Formula & Case & Theory & Remark & Core-level I 3d5/2 binding-energy shift (relative to I bonded to Ti in gaseous titanium tetraiodide, after adding the adsorbate-free surface's work function) [eV] \\
\hline
adsorbate-free (111) surface of CoSi$_{2}$ with Si/Co/Si as its top three atomic layers & I atom (bonded to Ti, and to Co and Si of the surface; one of 2 alike) of intact adsorbed TiI4, 0.91 nm⁻² coverage & RPBE ΔSCF on r2SCAN+rVV10 geometries & not checked against measurements; partly dissociated, with a bond stretched by over 18%; at best metastable, as a reacted form is lower & -1.25 \\